DFT results

Crystal; Theory; Remark; Diffuson thermal conductivity (Allen-Feldman) at 300 K [W m⁻¹ K⁻¹]; Coefficient of thermal diffusivity at 300 K [mm²/s]
amorphous hafnium yttrium aluminum oxynitride (Hf0.6Y0.3Al0.1O0.72N0.72); r2SCAN+rVV10; "a learned potential made the glass; this method failed its lab check; its conductivities tend to be low"; 0.774; 0.332
amorphous Se0.35Te0.33Ge0.32; r2SCAN+rVV10; "a learned potential made the glass; this method failed its lab check; its conductivities tend to be low"; 0.132; 0.108
amorphous germanium-tellurium (10 at.% Ge and 90 at.% Te); r2SCAN+rVV10; "a learned potential made the glass; this method failed its lab check; its conductivities tend to be low"; 0.132; 0.118
amorphous Hf75Si13Ge12 oxide; r2SCAN+rVV10; "a learned potential made the glass; this method failed its lab check; its conductivities tend to be low"; 0.706; 0.297
amorphous silicon oxynitride (SiO1.581N0.279); r2SCAN+rVV10; "a learned potential made the glass; this method failed its lab check; its conductivities tend to be low"; 0.986; 0.566
amorphous indium gallium zinc oxide (Ga/(In+Ga+Zn) = 0.28, Zn/(In+Ga+Zn) = 0.24); r2SCAN+rVV10; "a learned potential made the glass; this method failed its lab check; its conductivities tend to be low"; 0.784; 0.306
amorphous HfTiOx (Hf:Ti = 56:44); r2SCAN+rVV10; "a learned potential made the glass; this method failed its lab check; its conductivities tend to be low"; 0.888; 0.344
amorphous hafnium lanthanum aluminum zirconium oxynitride (Hf0.37La0.31Al0.25Zr0.07O1.209N0.341); r2SCAN+rVV10; "a learned potential made the glass; this method failed its lab check; its conductivities tend to be low"; 0.737; 0.326
amorphous Si0.93La0.07Ox; r2SCAN+rVV10; "a learned potential made the glass; the cells have voids; this method failed its lab check; its conductivities tend to be low"; 0.865; 0.526
amorphous Ta77Y23 oxide; r2SCAN+rVV10; "a learned potential made the glass; this method failed its lab check; its conductivities tend to be low"; 0.724; 0.312
amorphous Sn0.65Al0.26Mg0.09Ox; r2SCAN+rVV10; "a learned potential made the glass; this method failed its lab check; its conductivities tend to be low"; 0.877; 0.348
amorphous hafnium lanthanum oxynitride (Hf0.74La0.26O0.916N0.636); r2SCAN+rVV10; "a learned potential made the glass; this method failed its lab check; its conductivities tend to be low"; 0.753; 0.331